{"formula": "SnVSe4", "sg": "#164", "case": "+1% uniaxial strain parallel to [11-20]", "xc": "PBE+D3(BJ)", "a [Å]": 3.647, "cell parameter along the c axis [Å]": 23.29, "calculated density [g/cc]": 5.970, "⟨dNN⟩ [Å]": 2.607, "d_min(V–first shell) [Å]": 2.532, "maximum distance from V to its first-shell neighbors [Å]": 2.554}
{"formula": "Sn2TiS3Se3", "sg": "#156", "case": "-2.4% uniaxial strain parallel to [1-100]", "xc": "PBE+D3(BJ)", "a [Å]": 3.601, "cell parameter along the c axis [Å]": 17.68, "calculated density [g/cc]": 5.097, "⟨ε⊥⟩ [%]": 0.639}
{"formula": "stannous oxide (SnO)", "sg": "#64", "case": "optimized from Cmce configuration 1", "xc": "PBE+D3(BJ)", "a [Å]": 4.590, "lattice constant b [Å]": 5.125, "cell parameter along the c axis [Å]": 11.83, "calculated density [g/cc]": 6.431, "⟨dNN⟩ [Å]": 2.164, "shortest Sn nearest-neighbor distance [Å]": 2.164, "lab value": "SnO (tetragonal, P4/nmm): density 6.39 g/cm³"}
{"formula": "MoVSSe3", "sg": "P3m1", "case": "+2% biaxial strain in the (0001) plane", "xc": "PBE+D3(BJ)", "a [Å]": 3.314, "cell parameter along the c axis [Å]": 12.20, "calculated density [g/cc]": 5.955, "⟨dNN⟩ [Å]": 2.473, "d_min(V–first shell) [Å]": 2.362, "maximum distance from V to its first-shell neighbors [Å]": 2.511}